Calculated properties

[DFT-PBEsol] LaSrF5 (No. 15): enthalpy of formation = -4.02 eV/atom
[vdW-DF-cx] GaCuPdLa (No. 160): enthalpy of formation = -0.56 eV/atom
[r²SCAN+SOC] Tl2Mg6N (No. 225): enthalpy of formation = -0.30 eV/atom
[optB86b-vdW] Pt2ZrMgSr (No. 119): enthalpy of formation = -0.81 eV/atom
[r²SCAN+rVV10] GaZnHfSc (No. 99): enthalpy of formation = -0.45 eV/atom
[r²SCAN+SOC] Pd3PtSr2 (No. 166): enthalpy of formation = -0.73 eV/atom
[PET-MAD-S 1.6 (machine-learned potential)] PtNa2F6 (No. 225): enthalpy of formation = -2.22 eV/atom
[r²SCAN+rVV10] Rb3I2Cl (No. 63): enthalpy of formation = -2.00 eV/atom
[SevenNet-l3i5 (machine-learned potential)] NiCo3Rh2 (No. 12): enthalpy of formation = 0.03 eV/atom
[DFT-PBEsol] W3Ta2CN4 (No. 187): enthalpy of formation = -0.54 eV/atom
[SCAN] AlGaMg (No. 107): enthalpy of formation = -0.05 eV/atom
[hybrid DFT (HSE06)] B3PSb2 (No. 156): enthalpy of formation = 0.18 eV/atom
[LDA+SOC] RuWTa2 (No. 225): enthalpy of formation = -0.24 eV/atom
[DFT (r2SCAN)] TaWGe2Si2 (C2/m): enthalpy of formation = -0.15 eV/atom
[DFT (LDA)] MgCa5 (No. 189) (remark: doubtful: it includes the strain energy of another functional's geometry): enthalpy of formation = 0.01 eV/atom
[PET-OMat-S (machine-learned potential)] Mg2GeSiAs4 (No. 82): enthalpy of formation = -0.28 eV/atom
[optPBE-vdW] RuLiCl6 (No. 2) (remark: doubtful: it includes the strain energy of another functional's geometry): enthalpy of formation = -0.97 eV/atom
[GAM] Ta2Hf2CN3 (No. 65): enthalpy of formation = -0.51 eV/atom
[PET-OMat-S (machine-learned potential)] Zn2PtSr (No. 166): enthalpy of formation = -0.55 eV/atom
[DFT (r2SCAN)] RuRh3Al4 (Pmmm): enthalpy of formation = -1.10 eV/atom
[r²SCAN+D3(BJ)] Ga2S3 (No. 109) (remark: doubtful: it includes the strain energy of another functional's geometry): enthalpy of formation = -0.85 eV/atom; vs measured: Ga2S3 (Cc): formation enthalpy -1.065 eV/atom (298 K)
[mBEEF] Pt8CuMn (No. 83) (remark: not the ground state; doubtful: it includes the strain energy of another functional's geometry): enthalpy of formation = -0.21 eV/atom
[PET-MAD-S 1.6 (machine-learned potential)] HgCdTeSe (No. 8): enthalpy of formation = -0.45 eV/atom
[hybrid DFT (HSE06)] AgMg3Ba2 (No. 166) (remark: doubtful: it includes the strain energy of another functional's geometry): enthalpy of formation = -0.10 eV/atom